ωB97M-V//ωB97X-D3(BJ) gives the gas-phase dissociation NiF(iPr-amd) → Ni(iPr-amd) + F (iPr-amd: N,N'-diisopropylacetamidinato) (remark: not checked against measurements) a bond strength (BDE, 0 K) of 5.03 eV. ωB97M-V//ωB97X-D3(BJ) gives the gas-phase dissociation MoO2(NH2)(iPr-amd) → MoO2(NH2) + iPr-amd (iPr-amd: N,N'-diisopropylacetamidinato) (remark: not checked against measurements) a bond strength (BDE, 0 K) of 3.73 eV. PBE0-D3(BJ)//ωB97X-D3(BJ) predicts that the gas-phase dissociation SbH(iPr)2 → Sb(iPr)2 + H (remark: not checked against measurements) has a bond strength (BDE, 0 K) of 2.74 eV. CCSD(T)//ωB97X-D3(BJ) predicts that the gas-phase dissociation SnMe2(CF3) → SnMe2 + CF3 (remark: not checked against measurements) has a bond strength (BDE, 0 K) of 1.71 eV. CCSD(T)//ωB97X-D3(BJ) predicts that the gas-phase dissociation Mo(NtBu)Br → Mo(NtBu) + Br (remark: not checked against measurements; some of this molecule's thresholds have a large triples correction; a ground state's spin is unsure; spin-contaminated) has a bond strength (BDE, 0 K) of 4.34 eV. r2SCAN-D4//ωB97X-D3(BJ) predicts that the gas-phase dissociation BMe2(hfac) → BMe(hfac) + CH3 (hfac: hexafluoroacetylacetonato) (remark: not checked against measurements) has a bond strength (BDE, 0 K) of 1.46 eV. PBE0-D3(BJ)//ωB97X-D3(BJ) predicts that the gas-phase dissociation W(CO)4(py) → W(CO)3(py) + CO (py: pyridine) (remark: not checked against measurements) has a bond strength (BDE, 0 K) of 1.95 eV. PBE0-D3(BJ)//ωB97X-D3(BJ) gives the gas-phase dissociation Pt(CO)3(NMe3) → Pt(CO)3 + NMe3 (remark: not checked against measurements) a bond strength (BDE, 0 K) of 0.42 eV. B2GP-PLYP-D3(BJ)//ωB97X-D3(BJ) gives the gas-phase dissociation Cu(acac)(py) → Cu(py) + acac (acac: acetylacetonato, py: pyridine) (remark: not checked against measurements) a bond strength (BDE, 0 K) of 4.33 eV. CCSD(T)//ωB97X-D3(BJ) predicts that the gas-phase dissociation SnMe2(OMe)2 → SnMe(OMe)2 + CH3 (remark: not checked against measurements) has a bond strength (BDE, 0 K) of 2.95 eV. CCSD(T)//ωB97X-D3(BJ) predicts that the gas-phase dissociation GeH(OMe)3 → GeH(OMe)2 + OCH3 (remark: not checked against measurements) has a bond strength (BDE, 0 K) of 4.06 eV. PBE0-D3(BJ)//ωB97X-D3(BJ) predicts that the gas-phase dissociation ScCl2(OSiMe3) → ScCl(OSiMe3) + Cl (remark: not checked against measurements) has a bond strength (BDE, 0 K) of 5.21 eV. CCSD(T)//ωB97X-D3(BJ) predicts that the gas-phase dissociation PCl2(OSiMe3) → PCl(OSiMe3) + Cl (remark: not checked against measurements) has a bond strength (BDE, 0 K) of 3.49 eV. PBE0-D3(BJ)//ωB97X-D3(BJ) predicts that the gas-phase dissociation CrO2(OiPr)2 → CrO(OiPr)2 + O (remark: not checked against measurements; the double hybrid and the other functionals disagree) has a bond strength (BDE, 0 K) of 4.20 eV. ωB97M-V//ωB97X-D3(BJ) predicts that the gas-phase dissociation PtCl2(cod) → PtCl2 + cod (cod: 1,5-cyclooctadiene) (remark: not checked against measurements) has a bond strength (BDE, 0 K) of 3.33 eV. CCSD(T)//ωB97X-D3(BJ) gives the gas-phase dissociation In(SiCl3)Cl2 → In(SiCl3)Cl + Cl (remark: not checked against measurements) a bond strength (BDE, 0 K) of 3.80 eV. PBE0-D3(BJ)//ωB97X-D3(BJ) predicts that homolysis of the WOCl3(thf)–Cl bond in gas-phase WOCl4(thf) (thf: tetrahydrofuran) (remark: not checked against measurements) has a bond strength (BDE, 0 K) of 2.60 eV. CCSD(T)//ωB97X-D3(BJ) predicts that the gas-phase dissociation FeCp(CO) → Fe(CO) + Cp (remark: not checked against measurements; some of this molecule's thresholds have a large triples correction; a ground state's spin is unsure) has a bond strength (BDE, 0 K) of 4.40 eV. CCSD(T)//ωB97X-D3(BJ) gives the gas-phase dissociation SiCl4(NHMe2) → SiCl4 + HNMe2 (remark: not checked against measurements) a bond strength (BDE, 0 K) of 0.20 eV. ωB97M-V//ωB97X-D3(BJ) predicts that the gas-phase dissociation Si(OMe)3(dmae) → Si(OMe)3 + dmae (dmae: 2-dimethylaminoethoxo) (remark: not checked against measurements) has a bond strength (BDE, 0 K) of 5.41 eV. PBE0-D3(BJ)//ωB97X-D3(BJ) predicts that the gas-phase dissociation NbCl5(PMe3) → NbCl4(PMe3) + Cl (remark: not checked against measurements) has a bond strength (BDE, 0 K) of 2.95 eV. CCSD(T)//ωB97X-D3(BJ) predicts that the gas-phase dissociation MoCl3(NMe2) → MoCl3 + NMe2 (remark: not checked against measurements) has a bond strength (BDE, 0 K) of 2.98 eV. r2SCAN-D4//ωB97X-D3(BJ) gives the dissociation of gaseous TaF4(NiPr2) into TaF4 and NiPr2 (remark: not checked against measurements) a bond strength (BDE, 0 K) of 3.65 eV. CCSD(T)//ωB97X-D3(BJ) predicts that the gas-phase dissociation SnCl3(OEt) → SnCl3 + OEt (remark: not checked against measurements; a structure keeps a stray imaginary mode) has a bond strength (BDE, 0 K) of 3.25 eV.